{"compound": "copper", "space_group": "Fm3̄m, No. 225", "system": "pair of carbon and oxygen interstitials, 108-site supercell, 2.75 Å apart, sharing 2 host neighbours, C beside 6 Cu, O beside 6 Cu", "method": "DFT-r2SCAN", "remark": "not checked against measurements", "binding energy (positive if they attract) [eV]": -0.111}